Simulation summary

Sn$_2$GaSbS$_5$ in R3m by LDA → enthalpy of formation -0.52 eV atom⁻¹